DFT results

Q: What does PBEsol give for a molybdenum substitutional on hafnium in ordered Hf0.5Ti0.5N (P4/mmm) (1 in 8)?
A: The lattice constant a is 3.084 Å, the lattice constant c is 4.350 Å, the mean distance from the doped site to its 6 nearest neighbours is 2.189 Å and the change in volume per atom is -0.993 %.

Task: estimate the r2SCAN result for a bismuth substitutional on tin in SnSb2Se2Te2 (R-3m) (1 in 4).
Answer: lattice constant a 4.284 Å, lattice constant c 38.22 Å, mean distance from the doped site to its 6 nearest neighbours 2.971 Å and change in volume per atom 1.011 %

Task: estimate the PBEsol result for Ga7AlN8 (Cm).
Answer: lattice constant a 21.37 Å, lattice constant b 3.173 Å, lattice constant c 5.493 Å and β of the conventional cell 104.9 °

Task: estimate the PBEsol result for Ge substituting for Ga (9-fold site) in Zr3Mn2Ga6 (Pmmn) (4.17% Ge).
Answer: lattice constant a 5.332 Å, lattice constant b 8.655 Å, lattice constant c 7.621 Å, mean distance from the doped site to its 9 nearest neighbours 2.720 Å and change in volume per atom -0.072 %

Measurements on BeSe (F-43m) find a = 5.139 Å (sphalerite, 298 K).
Task: estimate the PBEsol result for B3 BeSe.
Answer: lattice constant a 5.129 Å

Q: What does LDA give for Ti2TaNi6Pt3 (Pmm2)?
A: The lattice constant a is 3.714 Å, the lattice constant b is 3.725 Å and the lattice constant c is 10.80 Å.

Task: estimate the PBEsol result for a carbon substitutional on nitrogen (next to 3 Mo and 3 Nb) in TiNb2MoN4 (P-3m1) (6.25% C).
Answer: lattice constant a 2.906 Å, lattice constant c 11.18 Å, mean distance from the doped site to its 6 nearest neighbours 2.174 Å and change in volume per atom 0.415 %

Q: What does PBEsol give for YCo2Au2As2 (Pm)?
A: The lattice constant a is 7.435 Å, the lattice constant b is 3.731 Å, the lattice constant c is 8.300 Å, the density is 10.89 g/cm³, the mean distance to the nearest neighbour is 2.466 Å and the β of the conventional cell is 96.14 °.

Q: What does r2SCAN give for a sulfur substitutional on nitrogen in ordered W0.5Mo0.5N (P63/mmc) (1 in 16)?
A: The lattice constant a is 2.867 Å, the lattice constant c is 11.59 Å, the mean distance from the doped site to its 6 nearest neighbours is 2.317 Å and the change in volume per atom is 2.827 %.

Task: estimate the rev-vdW-DF2 result for a rhenium substitutional on tungsten in ZrWS3Se (P3m1) (1 in 4).
Answer: lattice constant a 3.380 Å, lattice constant c 12.43 Å, mean distance from the doped site to its 6 nearest neighbours 2.445 Å and change in volume per atom -0.414 %

Task: estimate the PBEsol result for CaMgAsI (Pmm2).
Answer: lattice constant a 4.496 Å, lattice constant b 4.714 Å and lattice constant c 6.753 Å

Q: What does PBEsol give for a free-standing 2D crystal of HfNI (under -2% of biaxial strain in its plane)?
A: The lattice constant a is 3.598 Å and the height between the outermost atoms is 6.952 Å.

Measurements on AlSb (zincblende, F-43m) find a density of 4.3 g/cm³ (300 K).
Task: estimate the PBEsol result for AlSb (Cmcm).
Answer: lattice constant a 5.598 Å, lattice constant b 6.322 Å, lattice constant c 5.182 Å, density 5.387 g/cm³, mean distance to the nearest neighbour 2.796 Å and shortest distance between two atoms 2.796 Å

Q: What does PBE give for TiNbRu2 (Fm-3m)?
A: The lattice constant a is 6.256 Å.

Experimentally, LiGe (I41/amd) has a = 4.053, c = 23.282 Å (high-pressure phase, powder).
Q: What does PBEsol give for LiGe (I41/amd)?
A: The lattice constant a is 4.016 Å and the lattice constant c is 22.87 Å.

Q: What does r2SCAN+D3(BJ) give for V substituting for W in WMoS4 (P-6m2) (1 in 4)?
A: The lattice constant a is 3.176 Å, the lattice constant c is 12.17 Å, the mean distance from the doped site to its 6 nearest neighbours is 2.353 Å and the change in volume per atom is -1.119 %.